Simulation summary

CeAl, (110) film, about 9 Å thick, with La for the outermost Ce | PBEsol+SOC | work function: 2.82 eV
Ag$_{3}$Au$_{12}$Cr (space group #123), cadmium atom occupying a silver lattice site (site 2 of 2), 1 in every 6 substituted | mBEEF | DOS near E$_{F}$ (about ±0.4 eV): 0.320 states/eV per atom | spin polarization ratio near the Fermi energy: 5.79 % | total magnetization of the cell: 8.919 Bohr magnetons | largest single-site spin moment (m$_{max}$): 3.935 Bohr magnetons
Na2GeSe3 (space group P21/c), Br substituting for Se (site 2 of 3), 1 in 24 | r2SCAN+rVV10 | total magnetization of the cell: 1 Bohr magnetons | largest single-site spin moment (m$_{max}$): 0.223 Bohr magnetons
AlCrTa$_{6}$C$_{4}$ (space group #187), neutral antisite aluminum on the tantalum sublattice (site 1 of 3), relative to the pure elements, supercell of 48 atoms | HSE06 hybrid DFT (remark: doubtful: it includes the strain energy of another functional's geometry) | defect formation enthalpy ΔH$_{f}$: 2.18 eV
MnTe$_{2}$ (space group #164), gallium atom occupying a manganese lattice site, 1 in every 9 substituted | rVV10 | substitution energy: 0.34 eV
Zr$_{3}$Se$_{4}$Te$_{2}$, neutral selenium vacancy (site 1 of 2) in a sheet, supercell of 27 atoms | HSE06 hybrid DFT | E$_{vac}$ − E$_{VBM}$: 4.88 eV
AgCuCdSnSe4 (space group I-4), S substituting for Se, 1 in 20 | HSE06 hybrid DFT (remark: doubtful: it includes the strain energy of another functional's geometry) | substitution energy: 0.01 eV
Y$_{3}$Ca$_{3}$AsP$_{2}$S$_{3}$ (space group #8) | r2SCAN meta-GGA | enthalpy of formation: -2.09 eV atom⁻¹
MoTe$_8$TiW$_2$ (space group P1), aluminum atom occupying a molybdenum lattice site, 1 in 4 | rVV10 | DOS near E$_{F}$ (about ±0.4 eV): 0.490 states/eV per atom
Sn$_{3}$Pd$_{12}$Ti (space group #123), antimony atom occupying a tin lattice site (site 2 of 2), 1 in every 6 substituted | r2SCAN meta-GGA | substitution energy: 0.52 eV
Mo$_{3}$WTa$_{2}$N$_{4}$ (space group #99) | BEEF-vdW (remark: doubtful: it includes the strain energy of another functional's geometry) | enthalpy of formation: -0.49 eV atom⁻¹
SnPb$_{4}$Te$_{5}$ (space group #71), neutral lead vacancy (site 1 of 2), relative to the pure elements, supercell of 30 atoms | r2SCAN meta-GGA | defect formation enthalpy ΔH$_{f}$: 1.75 eV
AuSr$_{2}$N (space group #166), (11-20) face, 5.7 Å thick film | r2SCAN meta-GGA | specific surface energy: 0.84 J/m²
La2IrGe, (100) film, about 11 Å thick (on the ordered crystal's own axes) | GGA-PBEsol | work function: 3.31 eV
Rb$_{2}$TeN$_{2}$ (space group #15), neutral rubidium vacancy, relative to the pure elements, supercell of 30 atoms | GGA-PBEsol | defect formation enthalpy ΔH$_{f}$: 2.70 eV
W$_{2}$C (space group #162), chromium atom occupying a tungsten lattice site, 1 in every 18 substituted | PET-OMat-S (machine-learned potential) | substitution energy: -0.08 eV
As$_{2}$PS$_{6}$ (space group #162) | PET-MAD-S 1.6 (machine-learned potential) (remark: doubtful: it includes the strain energy of another functional's geometry) | enthalpy of mixing ΔH$_{mix}$ from the P-3m1 end members AsS$_{2}$ and PS$_{2}$: -32.11 meV per atom
BiTeO$_{3}$I (space group #14), lead atom occupying a bismuth lattice site, 1 in every 4 substituted | rVV10 | substitution energy: 0.90 eV
Zr$_{2}$MgAs$_{2}$ (space group #127) | r2SCAN meta-GGA | DOS near E$_{F}$ (about ±0.2 eV): 0.370 states/eV per atom
NbYN$_{2}$ (space group #62) | DFT-LDA | calculated E$_{gap}$: 0.00 eV
PdPS (space group Pbcn), sheet, 2 layers | r2SCAN+D3(BJ) | electron affinity: 4.60 eV
VCsAs$_{2}$S$_{7}$ (space group #5) | GGA-PBEsol | DOS near E$_{F}$ (about ±0.4 eV): 0.330 states/eV per atom | spin polarization ratio near the Fermi energy: 43.90 % | largest single-site spin moment (m$_{max}$): 1.357 Bohr magnetons
Bi$_{2}$Ni$_{2}$HfMg (space group #43) | HSE06 hybrid DFT | calculated widest gap in the density of states around E$_{F}$: 0.233 eV | calculated E$_{LUMO}$ − E$_{HOMO}$: 0.233 eV
InNbTa (space group #107), (100) face, 6.9 Å thick film | HSE06 hybrid DFT | work function: 3.47 eV